First-principles data

Compound & Method & Remark & Thermochemical onset at 0 K [eV] \\
\hline
gas-phase dissociative ionization e⁻ + AlH3(OMe2) → AlH3 + Me2O⁺ + 2 e⁻ & B2GP-PLYP-D3(BJ)//ωB97X-D3(BJ) & not checked against measurements & 10.79 \\
the gas-phase dissociative electron attachment e⁻ + RuMeF3 → RuF3 + CH3⁻ & B2GP-PLYP-D3(BJ)//ωB97X-D3(BJ) & not checked against measurements; a ground state's spin is unsure & 2.10 \\
gas-phase dissociative electron attachment e⁻ + SnH2(OMe2) → SnH2⁻ + Me2O & ωB97M-V//ωB97X-D3(BJ) & not checked against measurements & -0.49 \\
gas-phase negative-ion formation process CoS + e⁻ → S + Co⁻ & B2GP-PLYP-D3(BJ)//ωB97X-D3(BJ) & not checked against measurements & 2.22 \\
the gas-phase ion-pair formation e⁻ + InBrI → InI⁺ + Br⁻ + e⁻ & B2GP-PLYP-D3(BJ)//ωB97X-D3(BJ) & not checked against measurements & 7.01 \\
the gas-phase dissociative electron attachment e⁻ + AlCl2(NCO) → AlCl(NCO) + Cl⁻ & r2SCAN-D4//ωB97X-D3(BJ) & not checked against measurements & 1.36 \\
electron-induced loss of a singly charged chlorine cation from gas-phase WCl2Br leaving neutral WClBr and 2 free electrons & r2SCAN-D4//ωB97X-D3(BJ) & not checked against measurements; a ground state's spin is unsure & 17.54 \\
RuCl(NH2)⁻ formation by electron attachment to gas-phase RuCl2(NH2) with loss of a neutral chlorine atom & r2SCAN-D4//ωB97X-D3(BJ) & not checked against measurements & 1.57 \\